Computed values

According to r2SCAN + transition-state theory, O-site vacancy in a low-density amorphous InGaZnO4 model (5.53 g/cm³) (model 3 (168 atoms/cell)) (remark: a learned potential made the glass; not checked against measurements; corrected for the glass's own relaxation) has a log D (base 10, D in cm²/s) for the +2 charge state at 100 °C of -18.5, a log D (base 10, D in cm²/s) for the +2 charge state at 200 °C of -15.1, a log D (base 10, D in cm²/s) for the +2 charge state at 300 °C of -12.8 and a log D (base 10, D in cm²/s) for the +2 charge state at 400 °C of -11.2.